fluorinated monoclinic HfO2(001), with 7.6 bridging F per nm², then modified (added HF: 5.7 per nm²), recoil ejection of H2O from the surface, kick along the outward normal to the group H2O as a whole, which has 1 O-Hf bond to the surface and whose O lies 0.31 Å below the highest atom, 1.06 nm² cell at 0 K, one trajectory after a recoil of 1.552 eV / r2SCAN molecular dynamics (remark: may be off, as the trajectory didn't conserve energy well) / H$_2$O restoring force (t = 13.3 fs): 1.08 eV/Å / H$_2$O restoring force (t = 29.8 fs): 0.60 eV/Å / H$_2$O restoring force (t = 50.8 fs): 0.32 eV/Å / H$_2$O restoring force (t = 73.3 fs): 0.18 eV/Å / H$_2$O restoring force (t = 100.3 fs): 0.12 eV/Å / H$_2$O restoring force (t = 130.3 fs): 0.04 eV/Å
α-quartz SiO$_2$(0001) (9.7 geminal Si–OH per nm²) modified with HCl at 4.2 nm⁻², recoil ejection of H2O from the surface, kick along the outward normal to the group H2O as a whole, which has 1 O-Si bond to the surface and whose O lies 3.30 Å below the highest atom, 1.44 nm² cell at 0 K, one trajectory after a recoil of 7.016 eV / r2SCAN molecular dynamics (remark: may be off, as the trajectory didn't conserve energy well) / H$_2$O restoring force (t = 6.47 fs): 6.25 eV/Å / H$_2$O restoring force (t = 14.95 fs): 5.64 eV/Å / H$_2$O restoring force (t = 33.98 fs): 1.59 eV/Å / H$_2$O restoring force (t = 121.77 fs): -0.31 eV/Å / H$_2$O restoring force (t = 147.99 fs): 0.03 eV/Å / H$_2$O restoring force (t = 173.53 fs): -0.11 eV/Å